Simulation summary

| crystal | case | functional | result |
|---|---|---|---|
| third transition state in the aqueous cleavage of the Ge-O bond of GeCl3-OGeH3 (a cluster model of GeO2) by acid hydrolysis with H3O⁺ | 3 further explicit waters, etchant at 1 mol/L, associative path; at this point: H transfer | ωB97M-V/SMD//B3LYP-D4 | Ge–O(leaving group) Wiberg bond index 0.44; IAO-derived charge of the germanium center 1.27 e; IAO partial charge of the leaving oxygen atom -0.77 e |
| first intermediate in the aqueous cleavage of the Ge-O bond of Ge(OH)F2-OGe(OH)3 (a cluster model of GeO2) by H2O2 (keeping its O-O bond) | 3 further explicit waters, etchant at 1 mol/L, associative path; at this point: adduct | ωB97M-V/SMD//B3LYP-D4 | Ge–O(leaving group) Wiberg bond index 0.74; IAO-derived charge of the germanium center 1.84 e; IAO partial charge of the leaving oxygen atom -0.94 e |
| fifth transition state in the aqueous cleavage of the Ge-O bond of GeCl3-OGeH3 (a cluster model of GeO2) by H2O2 (keeping its O-O bond) | 3 further explicit waters, etchant at 1 mol/L, associative path; at this point: H transfer | ωB97M-V/SMD//B3LYP-D4 | Ge–O(leaving group) Wiberg bond index 0.40; IAO-derived charge of the germanium center 1.26 e; IAO partial charge of the leaving oxygen atom -0.75 e |
| TS1 (GeH2(SiH3)-OH + HCl, Ge–O cleavage, SiGe cluster model, aq.) | 3 further explicit waters, etchant at 1 mol/L, its parts already together, associative path; at this point: Ge-Cl forms and 2 H transfers | ωB97M-V/SMD//B3LYP-D4 | Ge–O(leaving group) Wiberg bond index 0.61; IAO-derived charge of the germanium center 0.60 e; IAO partial charge of the leaving oxygen atom -0.85 e; WBI(Ge–Cl, forming) 0.14 |